monoclinic hafnium oxide (space group P21/c, #14), scandium-for-hafnium substitution adjacent to a sulfur-for-oxygen substitution, charge +1, on the O site with 3 Hf at 2.04 to 2.14 Å, atom: S with 1 O at 1.70 Å, 1 Sc at 2.46 Å and 5 Hf at 2.50 to 3.34 Å, part of the defect by r2SCAN ΔSCF (remark: such values missed their lab check, which had only other elements) → core-level S 2p binding-energy shift (relative to S on O's site at charge 0) 2.75 eV, initial-state part of the S 2p shift (relative to S on O's site at charge 0) 2.67 eV, final-state (screening) part of the S 2p shift (relative to S on O's site at charge 0) 0.08 eV